Computed values

Formula & Symmetry & Method & ΔEf [eV per atom] \\
\hline
SrZnCl4 & I41/a & PBEsol+D3(BJ) & -2.08 \\
Ba₃Hf₃AsP₅ & Cm, monoclinic & PET-OMat-S (machine-learned potential) & -1.10 \\